Task: estimate the LAK result for ordered Hf0.5Zr0.5N (space group P-6m2, hexagonal) (remark: doubtful).
Answer: average Fermi velocity 4.628 10⁵ m/s

Task: estimate the r2SCAN result for CoRu (space group P2_1/m, monoclinic) (on the lattice of CoFe) (remark: doubtful).
Answer: average Fermi velocity 2.874 10⁵ m/s

Task: estimate the PBE result for FeCoPtNi (space group Pmmm, orthorhombic) (-0.8% uniaxial strain along [001]) (remark: doubtful).
Answer: average Fermi velocity 3.511 10⁵ m/s

Q: What does PBE give for Co (cobalt metal) (space group Fm-3m, cubic) (remark: doubtful)?
A: The average Fermi velocity is 3.673 10⁵ m/s.

Q: What does PBEsol give for MnHgTe2 (space group P-4m2) (remark: not the ground state)?
A: The average Fermi velocity is 3.239 10⁵ m/s and the largest local magnetic moment (spin contribution) is 4.191 μ_B.

Task: estimate the PBEsol result for body-centered cubic aluminium (remark: doubtful).
Answer: average Fermi velocity 16.08 10⁵ m/s

Task: estimate the PBE result for Au3Cu (space group Pm-3m).
Answer: average Fermi velocity 9.008 10⁵ m/s, orientationally averaged unscreened plasma frequency 7.187 eV and direction-averaged resistivity scaling figure of merit (ρ0λ) 10.34 10⁻¹⁶ Ω m²

Q: What does PBE give for L21 MnCo2Sb?
A: The average Fermi velocity is 4.999 10⁵ m/s and the largest local magnetic moment (spin contribution) is 3.365 μ_B.

Q: What does PBE give for Ag (elemental silver) (space group Im-3m, cubic)?
A: The average Fermi velocity is 13.70 10⁵ m/s, the C11 is 81.17 GPa, the C12 is 90.04 GPa and the C44 is 52.41 GPa.

Q: What does LDA give for TaNbP2 (space group Pmm2) (+1.6% uniaxial strain along [010]) (remark: doubtful)?
A: The average Fermi velocity is 3.327 10⁵ m/s.

Task: estimate the PBEsol result for TiTaRu2 (space group P4/mmm, tetragonal) (+1% biaxial strain in the (001) plane, other dimensions held).
Answer: average Fermi velocity 3.084 10⁵ m/s, strain energy Es 4.607 meV per atom and mean in-plane stress (negative in compression) 5.040 GPa

Task: estimate the PBEsol result for TiNbN2 (space group P4/mmm, tetragonal) (remark: doubtful).
Answer: average Fermi velocity 7.675 10⁵ m/s